DFT results

## O as an interstitial at the interface of Sc3Si5(11-20) on Si(001), 1.12×10¹⁴ per cm²
HSE06 results
remark: another sort of site lies lower; this method puts another site lower; an idealized interface; the same calculation in r2SCAN failed its lab check
electron SBH: 0.12 eV
Schottky barrier height for holes: 1.03 eV

## Pm-3m CsCl(100) on I4mm Pb2ZrTiO6(110) [perovskite (100)]
r2SCAN+rVV10 with HSE06 band edges results
band offset VBM(CsCl) − VBM(Pb₂ZrTiO₆): -2.57 eV

## Pt(100) (Fm3̄m)/In₂S₃(001) (I4₁/amd) interface
r2SCAN+rVV10 results
shortest nearest-neighbour distance across the interface: 2.30 angstrom
interface dipole potential: 1.09 eV

## ZrN(100) (Fm3̄m)/FeF₂(001) (P4₂/mnm) interface
r2SCAN+rVV10 results
shortest nearest-neighbour distance across the interface: 2.03 angstrom
interface dipole potential: -1.46 eV

## La2Ni3 on Ge(001)
r2SCAN results
areal energy density of the interface: -1.22 J m-2

## NbB₂(101̄1) (P6/mmm)/InF₃(101̄4) (R3̄c) interface
r2SCAN+rVV10 results
remark: this method failed a lab check: work of separation
W_sep: 1.37 J m-2

## ZnTe(110) (F4̄3m)/CdS(110) (F4̄3m) interface
HSE06 results
band offset VBM(ZnTe) − VBM(CdS): 1.36 eV

## InP0.125Sb0.875/InSb on InSb(001)
HSE06 + spin-orbit coupling results
remark: a layer has next to no gap
band offset CBM(InSb) − CBM(InP₀.₁₂₅Sb₀.₈₇₅): 0.124 eV
band offset VBM(InP₀.₁₂₅Sb₀.₈₇₅) − VBM(InSb): -0.008 eV
calculated E_g(InP₀.₁₂₅Sb₀.₈₇₅): -0.039 eV
calculated E_g(InSb): 0.077 eV

## 4H-SiC–Sc₀.₉Ti₀.₁O₁.₅₅ interface
r2SCAN with hybrid band edges results
remark: a learned potential made the glass
band offset VBM(4H-SiC) − VBM(Sc₀.₉Ti₀.₁O₁.₅₅): 2.221 eV

## CoSi₂(110) (Fm3̄m)/TaN(101̄1) (P6̄2m) interface
r2SCAN+rVV10 results
W_sep: 3.18 J m-2
shortest nearest-neighbour distance across the interface: 1.76 angstrom
contact potential difference: 0.89 eV

## rock salt-type MgO(110) with a Rh(001) overlayer
r2SCAN+rVV10 results
interface distance d_int: 2.12 angstrom

## GaN–Mg₀.₇Al₀.₃O₁.₁₅ interface
r2SCAN results
remark: a learned potential made the glass
dielectric layer mass density: 2.891 g/cm^3
optical permittivity of the dielectric: 2.761

## W5Si3-type W₅Si₃(101) with a Pd(001) overlayer
r2SCAN+rVV10 results
remark: this method failed its lab check
W_sep: 4.44 J m-2
W_adh (upper limit 2 × metal surface energy): 4.20 J m-2
contact angle (CA): 0 degrees

## Nb(100) (Im3̄m)/TiGa₃(112) (I4/mmm) interface
r2SCAN+rVV10 results
W_sep: 3.40 J m-2
shortest nearest-neighbour distance across the interface: 2.56 angstrom
contact potential difference: -0.50 eV

## MgSiN₂(010) (Pna2₁)/Si₃Ge(112) (P4̄m2) [diamond structure (110)] interface
r2SCAN+rVV10 results
W_sep: 2.14 J m-2
shortest nearest-neighbour distance across the interface: 1.77 angstrom
interface dipole potential: -1.21 eV

## O as an interstitial at the interface of NiGe(010) on Ge(001), 1.55×10¹⁴ per cm²
HSE06 results
remark: another sort of site lies lower; an idealized interface; the same calculation in r2SCAN failed its lab check
segregation energy from bulk Ge: -0.40 eV
interface segregation energy with respect to a bulk-like site in NiGe: -1.91 eV
impurity energy in bulk NiGe relative to bulk germanium: 1.51 eV

## AgInS₂(110) (I4̄2d)/InGaP₂(100) (P4̄m2) [zincblende (110)] interface
HSE06 results
remark: not checked against measurements
band offset VBM(AgInS₂) − VBM(InGaP₂): -0.53 eV
band offset CBM(AgInS₂) − CBM(InGaP₂): -0.87 eV

## interface of KNbO₃ with K₀.₅Ag₀.₅Nb₀.₂₅Sb₀.₇₅O₃, (001) orientation, at the in-plane lattice constant of K₀.₅Ag₀.₅Nb₀.₂₅Sb₀.₇₅O₃
a dielectric-dependent hybrid + spin-orbit coupling results
remark: this method failed a lab check: barrier for electrons
band offset CBM(K₀.₅Ag₀.₅Nb₀.₂₅Sb₀.₇₅O₃) − CBM(KNbO₃): 0.012 eV

## P-4m2 AlInAs2(100) [zincblende (110)] on Fm-3m Rb2SnCl6(110)
r2SCAN+rVV10 with HSE06 band edges results
band offset VBM(AlInAs₂) − VBM(Rb₂SnCl₆): 3.79 eV
band offset CBM(AlInAs₂) − CBM(Rb₂SnCl₆): 1.42 eV

## Sc(0001) on MgAl2O4(001) (spinel structure)
r2SCAN+rVV10 results
remark: this method failed its lab check
W_sep: 1.41 J m-2
W_adh (upper limit 2 × metal surface energy): 1.41 J m-2
contact angle (CA): 93 degrees

## Sb₂Te(0001) (P3̄m1)/Mo₃Si(111) (Pm3̄n) interface
r2SCAN+rVV10 results
W_sep: 2.76 J m-2
shortest nearest-neighbour distance across the interface: 2.71 angstrom
contact potential difference: 0.75 eV

## HoAs(100) (Fm3̄m)/YInO₃(101̄0) (P6₃cm) interface
r2SCAN+rVV10 results
remark: this method failed a lab check: work of separation
W_sep: 1.05 J m-2

## CuSe2 on Si(111)
r2SCAN results
areal energy density of the interface: -0.15 J m-2

## NbSn₂–AlGaN₂(101̄0) interface
r2SCAN with HSE06 band edges results
remark: this method failed its lab check
Schottky barrier to the conduction band: 1.65 eV
Schottky barrier to the valence band: 2.54 eV

## Ag₂ZnSnS₄(001) (I4̄2m)/WSe₂(0001) (P6₃/mmc) interface
r2SCAN+rVV10 with HSE06 band edges results
band offset VBM(Ag₂ZnSnS₄) − VBM(WSe₂): -0.17 eV
band offset CBM(Ag₂ZnSnS₄) − CBM(WSe₂): -0.26 eV

## Ti₂N–SiGe(110) interface
r2SCAN with HSE06 band edges results
remark: this method failed its lab check
Schottky barrier to the conduction band: 0.55 eV
Schottky barrier to the valence band: 0.48 eV

## crystalline NbRu on amorphous HfSiO4 with 2 O/nm² between them
r2SCAN results
remark: a learned potential made the glass
work function Φ of the detached electrode: 4.493 eV
unrelaxed work of adhesion: 2.291 J m-2

## RuGe(110) (P2₁3)/LiZnN(110) (F4̄3m) interface
r2SCAN+rVV10 with HSE06 band edges results
band offset VBM(RuGe) − VBM(LiZnN): 0.90 eV
band offset CBM(RuGe) − CBM(LiZnN): -0.45 eV

## ZnSnSb₂(110) (I4̄2d)/CuAlTe₂(110) (I4̄2d) interface, lattice match 3
r2SCAN+rVV10 with HSE06 band edges results
remark: this method missed its lab check
band offset VBM(ZnSnSb₂) − VBM(CuAlTe₂): 0.74 eV
band offset CBM(ZnSnSb₂) − CBM(CuAlTe₂): -1.00 eV

## HfO₂–Sc₃Mo interface
r2SCAN with HSE06 band edges results
remark: a learned potential made the glass; doubtful
Schottky barrier to the valence band: 4.535 eV

## F-43m CdTe(110) on I4/mmm Sr2ZnN2(001)
r2SCAN+rVV10 with HSE06 band edges results
band offset VBM(CdTe) − VBM(Sr₂ZnN₂): -1.26 eV
band offset CBM(CdTe) − CBM(Sr₂ZnN₂): -1.59 eV

## interface of AlAs₀.₄₃₇₅Sb₀.₅₆₂₅ with In₀.₁₈₇₅Ga₀.₈₁₂₅As₀.₂₅Sb₀.₇₅, (001) orientation, at the in-plane lattice constant of InAs
HSE06 + spin-orbit coupling results
band offset CBM(In₀.₁₈₇₅Ga₀.₈₁₂₅As₀.₂₅Sb₀.₇₅) − CBM(AlAs₀.₄₃₇₅Sb₀.₅₆₂₅): -0.466 eV
band offset VBM(AlAs₀.₄₃₇₅Sb₀.₅₆₂₅) − VBM(In₀.₁₈₇₅Ga₀.₈₁₂₅As₀.₂₅Sb₀.₇₅): -0.514 eV
calculated E_g(AlAs₀.₄₃₇₅Sb₀.₅₆₂₅): 1.336 eV
calculated E_g(In₀.₁₈₇₅Ga₀.₈₁₂₅As₀.₂₅Sb₀.₇₅): 0.356 eV